First-principles data

compound & space group & system & theory & remark & result \\
\hline
m-HfO2 & - & Ti_{Hf}–Lu_{Hf} complex, charge +2, spin 3/2, about C1 symmetry, nucleus: Lu with 7 O at 2.14 to 2.29 Å, part of the defect, 3.89 Å from the atom with the most spin & r²SCAN on HSE06 geometries & the isotropic part lacks core polarization & isotropic ¹⁷⁵Lu hyperfine coupling a -9.15 MHz; axial ¹⁷⁵Lu hyperfine coupling b (A∥ = a + 2b) 0.11 MHz \\
a-In-Ga-O (cation ratio In:Ga = 1:5) & - & Ga atom (bonded to 4 O at 1.80 to 1.88 Å) (the lower in coupling of 2 such), quenched structure 7, no defects & HSE06 on r²SCAN geometries & such values missed their lab check; a learned potential made the glass & quadrupole coupling C_Q of ⁷¹Ga -21.0 MHz \\
lone Ge ad-atom on Ir(100) & - & - & PBEsol & not checked against measurements & adsorption energy from the free atom (negative if bound) -6.472 eV \\
clean AlN(10-10) surface & - & surface N atom (bonded to 3 Al, and to Si of the adsorbate; 0.1 Å above the adsorbate-free surface's top heavy atom) beside intact adsorbed SiHCl3, adsorbed at a surface density of 1.08 × 10¹⁴ per cm² & r²SCAN on r²SCAN+rVV10 geometries & partly dissociated, with a bond stretched by over 18%; at best metastable, as a reacted form is lower & Bader charge of N (ground state) -2.36 e; Bader charge of N (with the core hole, counting its charge) -1.76 e \\
amorphous Ga2O3 (a-Ga2O3) & - & Ga atom (bonded to 4 O; 3.40 Å from the defect) at interstitial H (charge -1; as a hydroxyl; nearest metals Ga at 2.4 Å, Ga at 2.5 Å, Ga at 2.8 Å, Ga at 3.0 Å and Ga at 3.0 Å) & HSE06 on r²SCAN geometries & such values missed their lab check; a learned potential made the glass; metals trap two of the electrons; includes a lasting rearrangement of the glass & quadrupole coupling C_Q of ⁷¹Ga -20.9 MHz \\
ferroelectric LiTaO3 & R3c & Co on Ta's site & HSE06 & this charge state isn't settled & distance from the Co atom to its nearest neighbour, O (charge +6) 1.63 Å; displacement of the Co atom from the lattice site (charge +6) 0.52 Å \\
MgZnO2 in space group Pmc2₁ doped to 1.3×10²¹ cm⁻³ with Nb on the Mg sublattice (6.25% of sites) & - & ordered alloy supercell, periodic charge-neutral doping, pristine r2SCAN lattice constants, SOC not included & LAK on r²SCAN geometries & not checked against measurements; one dopant per cell can't show mixed charge states & number of free electrons per dopant 1 \\
NH2/NH-terminated β-Si3N4(0001) (6.0 and 6.0 nm⁻², respectively) & - & reaction Ga-N-H* + BCl3 → Ga-N-BCl2* + HCl (next cycle's ligand exchange; following N-H* + GaMe3 → N-GaMe2* + CH4 and then N-GaMe2* + NH3 → N-GaMe(NH2)* + CH4 and then N-GaMe(NH2)* + NH3 → N-Ga(NH2)2* + CH4; the grafted Ga is bonded to one N and one NH2 of the surface), computational cell spanning 1.50 nm^2 & r²SCAN+rVV10 & - & highest occupied level of the slab (after the step, with any gaseous product gone, relative to vacuum) -5.29 eV; lowest unoccupied level of the slab (after the step, with any gaseous product gone, relative to vacuum) -1.40 eV; change in the cell's outward dipole (after the step, with any gaseous product gone, from the surface before the step) -0.68 e Å \\
a-Al2O3 (7.2 OH/nm²) & - & Hf atom (bonded to 4 N, and to O of the surface) of intact adsorbed Hf(NEt2)4, adsorbed at a surface density of 0.45 × 10¹⁴ per cm² & HSE06 ΔSCF on r²SCAN+rVV10 geometries & its lab check passed, but had no case like this; one small patch, and a learned potential made the glass; the surface is metastable, as it has a lower form; its calibration, in a metal, may not carry over; at best metastable, as a reacted form is lower; less sure for a transition metal in a compound & core-level Hf 4f7/2 binding energy (from the vacuum level of the adsorbate-free surface, calibrated to one measured line) 19.51 eV \\
Si0.5Ge0.5(100) with OH on the Si atom and H on the Ge atom of every dimer, alternating sides along the row & - & band of the antisymmetric N-C stretch of CH3 bonded to N (3 modes per cell) at the reacting site after the step O-H* + Hf(NMe2)4 → O-Hf(NMe2)3* + HNMe2, slab model with a cell area of 1.2 nm² & rev-vdW-DF2 & not checked against measurements; one random arrangement of the alloy; the product may have lower forms & infrared intensity (per cell, field normal to the surface) 33 km/mol \\
GaN(10-10), with one NH2 on each top Ga and one H on each top N, after replacing 1.0 NH2 per nm² by F & - & 0.99 nm² cell & r²SCAN+rVV10 & - & highest occupied level of the slab's upper half (relative to vacuum) -5.65 eV; lowest unoccupied level of the slab's upper half (relative to vacuum) -2.79 eV \\
Si2H6 adsorbed on Ni/Si-terminated NiSi(111) precovered with 1.9 dmap per nm² & - & 1.54 nm² cell, dmap: 1-dimethylamino-2-propoxide & rev-vdW-DF2 & an adsorbed state may be short-lived; the layer has a lower arrangement that the search missed & shortest bond from adsorbate Si to surface Ni 2.32 Å; shortest bond from adsorbate Si to surface Si 2.73 Å; shortest bond from adsorbate H to surface Ni 1.58 Å; longest Si-H bond length within the adsorbate 1.71 Å; Si-Si bond length within the adsorbate 2.36 Å \\